formula; space group; method; result
KNb2PS10; Pca21; r2SCAN+rVV10; m_e* 5.00 m_e
VNi9Ga2; P4/mmm, No. 123; DFT (r2SCAN); "3d orbital population per V atom (occupied states) 3.9; V 3d-band center vs. E_F (occupied states) -2.87 eV; 3d orbital population per Ni atom (occupied states) 8.8; Ni 3d-band center vs. E_F (occupied states) -2.07 eV; 4s orbital population per Ga atom (occupied states) 1.3; Ga 4s-band center vs. E_F (occupied states) -7.53 eV"
Li2NpO3; Cmmm, No. 65; r2SCAN shifted to the HSE06 gap; "refractive index n_a at 589 nm 1.96; refractive index for 589 nm light polarised parallel to the b-axis 1.83; index of refraction for c-polarized light (589 nm) 2.32"
Ir2ZnGe; P4/mmm, No. 123; DFT (r2SCAN); "spectral position of the reflectivity minimum 390 nm; R_min at the reflectivity dip 41 %"
La4Pt2Ga5; P2/m, No. 10; DFT (r2SCAN); atomic volume 24.2 A^3/atom
Ca3Ga2Si2; Immm, No. 71; DFT (r2SCAN); "interband contribution to ε_2 at 0.5 eV 6.4; interband contribution to ε_2 at 0.75 eV 5.6; interband contribution to ε_2 at 1 eV 13; interband contribution to ε_2 at 1.25 eV 12; interband contribution to ε_2 at 1.5 eV 7.4; interband contribution to ε_2 at 2 eV 13"
LaGeTe3; P21/c, No. 14; r2SCAN+rVV10; m_e* 0.66 m_e
Ti3TaFe8; R3m; DFT (r2SCAN); site-resolved magnetic moment (Ta) -0.58 Bohr magnetons
Mg4Pt15Al; P4/mmm, No. 123; DFT (r2SCAN); "Re ε_r at 633 nm wavelength -3.4; imaginary part of the dielectric constant at a wavelength of 633 nm 27"
KPdPuSe3; Cmcm, No. 63; r2SCAN+rVV10; atomic volume 25.8 A^3/atom
La5Zn2Bi; I4/mcm, No. 140; DFT (r2SCAN); atomic volume 31.5 A^3/atom
C11H14Ag2I3NS2; P-1, No. 2; r2SCAN+rVV10; "mean atoms-in-molecules (AIM) basin volume for Ag 21.9 Å³; mean atoms-in-molecules (AIM) basin volume for C 10.1 Å³; mean atoms-in-molecules (AIM) basin volume for N 10.8 Å³; mean atoms-in-molecules (AIM) basin volume for H 6.6 Å³; mean atoms-in-molecules (AIM) basin volume for S 23.5 Å³; mean atoms-in-molecules (AIM) basin volume for I 45.7 Å³"
BaIn2HfF8; P2/m, No. 10; DFT (r2SCAN); "band-gap shift per unit pressure -34.6 meV/GPa; theoretical derivative of the band gap with respect to ln V 0.95 eV; theoretical hydrostatic deformation potential of the lowest direct gap (dE/d ln V) 0.29 eV; bulk modulus (K) 27.4 GPa"
LiTlPaCl6; P-31c, No. 163; r2SCAN+rVV10 shifted to the HSE06 gap; "photon energy hν at the 1 per micron onset of direct absorption 4.68 eV; theoretical absorption onset relative to the band gap 1.28 eV; photon energy hν at the 10 per micron onset of direct absorption 6.22 eV; absorption coefficient at 589 nm from direct transitions 0.00 per μm; maximum theoretical PV efficiency for a 0.5-micrometer-thick absorber (direct absorption only) 0.3 %"
ordered K0.5Li0.5YCl4; P2/m, No. 10; r2SCAN+rVV10; "mean atoms-in-molecules (AIM) basin volume for K 19.7 Å³; mean atoms-in-molecules (AIM) basin volume for Li 4.0 Å³; mean atoms-in-molecules (AIM) basin volume for Y 14.2 Å³; mean atoms-in-molecules (AIM) basin volume for Cl 34.2 Å³"
Ta3AlB8; P6/mmm; DFT (r2SCAN); "CIE 1976 lightness 80; a* 3; CIE 1976 b* coordinate 7; CIELAB chroma C* 7"